Computed values

Formula  System  Functional  Remark  Interaction energy (2.8 Å apart) [eV]
Ne + Ga system (two neutral atoms in free space)  lowest electronic state found, relative to the separate atoms  scalar-relativistic LDA  not checked against measurements  -0.048